Q: What does r²SCAN give for a free-standing (111) slab, 0.71 nm thick, of ScAl3 [No. 221] (3 atomic layers, with 3.5 O atoms/nm² adsorbed in an ordered layer on the top face, 300 K, current along [1-21]) (remark: not checked against measurements)?
A: The σ/σ_bulk in the constant relaxation time approximation with τ = τ_bulk is 0.335.